Calculated properties

r2SCAN+rVV10 gives Pb3US6 (P21/c) a mean Pb Bader volume of 24.1 Å3, a mean U Bader volume of 17.4 Å3 and a mean S Bader volume of 28.3 Å3.

r²SCAN predicts that orthorhombic Ir4Cu2B3 (No. 38) has a mean Ir Bader volume of 15.3 Å3, a mean Cu Bader volume of 10.9 Å3 and a mean B Bader volume of 6.0 Å3.

r²SCAN predicts that triclinic CsC2N7O6 (No. 2) has a mean Cs Bader volume of 37.3 Å3, a mean C Bader volume of 6.0 Å3, a mean N Bader volume of 10.7 Å3 and a mean O Bader volume of 17.0 Å3.

r²SCAN gives La2YbNiPt2Pb3 (Amm2) a mean La Bader volume of 21.6 Å3, a mean Yb Bader volume of 16.8 Å3, a mean Ni Bader volume of 16.4 Å3, a mean Pt Bader volume of 28.0 Å3 and a mean Pb Bader volume of 26.8 Å3.

r2SCAN+rVV10 predicts that BaPdZnSb2 (P4/nmm) has a mean Ba Bader volume of 26.5 Å3, a mean Pd Bader volume of 22.1 Å3, a mean Zn Bader volume of 18.0 Å3 and a mean Sb Bader volume of 28.8 Å3.

r²SCAN gives tetragonal Ni2IrSn (No. 123) a mean Ni Bader volume of 11.3 Å3, a mean Ir Bader volume of 18.1 Å3 and a mean Sn Bader volume of 14.0 Å3.

r²SCAN gives cubic Na2Mg2P3O9N (No. 198) a mean Na Bader volume of 9.3 Å3, a mean Mg Bader volume of 4.6 Å3, a mean P Bader volume of 2.9 Å3, a mean O Bader volume of 16.3 Å3 and a mean N Bader volume of 13.9 Å3.

r2SCAN+rVV10 predicts that B1 lutetium monotelluride has a mean Lu Bader volume of 16.3 Å3 and a mean Te Bader volume of 37.4 Å3.

r2SCAN+U predicts that monoclinic ThV2O6 (No. 12) has a mean Th Bader volume of 18.1 Å3, a mean V Bader volume of 6.8 Å3 and a mean O Bader volume of 13.1 Å3.

r2SCAN+U+rVV10 predicts that orthorhombic RbV4Cl11 (No. 51) has a mean Rb Bader volume of 28.8 Å3, a mean V Bader volume of 10.0 Å3 and a mean Cl Bader volume of 27.8 Å3.

r²SCAN predicts that orthorhombic BaCaCuGe3 (No. 69) has a mean Ba Bader volume of 26.4 Å3, a mean Ca Bader volume of 15.8 Å3, a mean Cu Bader volume of 20.6 Å3 and a mean Ge Bader volume of 27.6 Å3.

r²SCAN gives rhombohedral Ba2Sc2Mg15 (No. 166) a mean Ba Bader volume of 32.7 Å3, a mean Sc Bader volume of 21.3 Å3 and a mean Mg Bader volume of 25.2 Å3.

r²SCAN gives La2RuRhP2O2 (P-4m2) a mean La Bader volume of 19.3 Å3, a mean Ru Bader volume of 17.1 Å3, a mean Rh Bader volume of 17.2 Å3, a mean P Bader volume of 19.8 Å3 and a mean O Bader volume of 13.2 Å3.

r²SCAN gives rhombohedral YSc2N (No. 166) a mean Y Bader volume of 33.4 Å3, a mean Sc Bader volume of 14.8 Å3 and a mean N Bader volume of 15.8 Å3.

r²SCAN predicts that tetragonal La8Ir5Ag (No. 82) has a mean La Bader volume of 22.9 Å3, a mean Ir Bader volume of 32.1 Å3 and a mean Ag Bader volume of 30.3 Å3.

r²SCAN predicts that tetragonal KAc2AlO5 (No. 140) has a mean K Bader volume of 18.1 Å3, a mean Al Bader volume of 3.6 Å3, a mean Ac Bader volume of 21.1 Å3 and a mean O Bader volume of 16.0 Å3.